aqueous-phase reaction between H₂O₂ and ZrF₃(OSi(OH)₃) producing ZrF₃(OOH) and Si(OH)₄, undissociated molecules at 1 mol/L in pure water, no explicit solvent
functional: DLPNO-CCSD(T)/CBS//B3LYP-D4 plus ωB97M-V/SMD solvation
remark: checked against only a few measurements
change in Gibbs energy on reaction at 25 °C: -1.6 kJ mol⁻¹

the aqueous reaction SiF(OH)2(CH3) + H2O2 → SiF(OH)2(OCH3) + H2O, undissociated molecules at 1 mol/L in pure water, no explicit solvent
functional: r2SCAN-D4/SMD//B3LYP-D4
remark: checked against only a few measurements
change in Gibbs energy on reaction at 25 °C: -318.2 kJ mol⁻¹

the aqueous reaction HF + In(OH)2(NHInF2(H2O))(H2O) → In(OH)2(NH2)(H2O) + InF3(H2O), undissociated molecules at 1 mol/L in pure water, no explicit solvent
functional: ωB97M-V/C-PCM//B3LYP-D4
remark: checked against only a few measurements
change in Gibbs energy on reaction at 25 °C: -13.7 kJ mol⁻¹

Si(NH₂)₂(NHSiH₃)₂ + H₂O₂ reaction yielding NH₃ + Si(NH₂)(OOH)(NHSiH₃)₂ in water, undissociated molecules at 1 mol/L in pure water, no explicit solvent
functional: PBE0-D3(BJ)/SMD//B3LYP-D4
remark: checked against only a few measurements
change in Gibbs energy on reaction at 25 °C: -30.9 kJ mol⁻¹

the aqueous reaction CH3C(O)OOH + Si(OH)3(Si(GeH3)3) → CH3COOH + Si(OH)3(OSi(GeH3)3), undissociated molecules at 1 mol/L in pure water, no explicit solvent
functional: r2SCAN-D4/SMD//B3LYP-D4
remark: checked against only a few measurements
change in Gibbs energy on reaction at 25 °C: -498.9 kJ mol⁻¹

NH₂OH + SiH(OH)(SiH₃)₂ reaction yielding Si(OH)(ONH₂)(SiH₃)₂ + H₂ in water, undissociated molecules at 1 mol/L in pure water, no explicit solvent
functional: DLPNO-CCSD(T)/CBS//B3LYP-D4 plus ωB97M-V/SMD solvation
remark: checked against only a few measurements
change in Gibbs energy on reaction at 25 °C: -65.5 kJ mol⁻¹

H₂O + GeF₂(OH)(GeH₃) reaction yielding GeH₄ + GeF₂(OH)₂ in water, undissociated molecules at 1 mol/L in pure water, no explicit solvent
functional: ωB97M-V/C-PCM//B3LYP-D4
remark: checked against only a few measurements
change in Gibbs energy on reaction at 25 °C: 3.1 kJ mol⁻¹

S(O)₂(OH)(OOH) + Ge(OH)(SiH₃)₃ reaction yielding H₂SO₄ + Ge(OH)(SiH₃)₂(OSiH₃) in water, undissociated molecules at 1 mol/L in pure water, no explicit solvent
functional: LC-ωPBE-D3(BJ)/SMD//B3LYP-D4
remark: checked against only a few measurements
change in Gibbs energy on reaction at 25 °C: -458.7 kJ mol⁻¹